freestanding (001)-oriented HfO$_2$ thin film 6 cation layers thick, cut from the ferroelectric orthorhombic Pca2_1 phase, polar c axis, 26 Å² surface cell with 4 H$_2$O adsorbed per face and 1 H⁺ moved from the P+ face to the P− face by HSE06 on r²SCAN+rVV10 geometries (remark: not checked against measurements; some molecules are loosely bound and turn easily; sensitive to the arrangement of H) → vacuum level offset ΔE$_{vac}$ (positive polar face minus negative polar face) 0.07 eV
freestanding (101)-oriented ZrO$_2$ thin film 8 cation layers thick, cut from the ferroelectric orthorhombic Pca2_1 phase, polar axis [001], NH occupying surface O sites at a coverage of 1 per 37 Å² on each face by PBEsol on r²SCAN+rVV10 geometries (remark: not checked against measurements; it may have no barrier to the lower form; sensitive to the arrangement of H; only metastable) → vacuum level offset ΔE$_{vac}$ (positive polar face minus negative polar face) -2.09 eV
freestanding (100)-oriented Hf$_{0.5}$Zr$_{0.5}$O$_2$ thin film 6 cation layers thick, cut from the ferroelectric orthorhombic Pca2_1 phase, [001] polar axis, Hf and Zr on alternating atomic planes, HCl adsorbed on both surfaces at 1 per 26 Å² each by PBEsol on r²SCAN+rVV10 geometries (remark: not checked against measurements; sensitive to the arrangement of H) → vacuum level offset ΔE$_{vac}$ (positive polar face minus negative polar face) -0.20 eV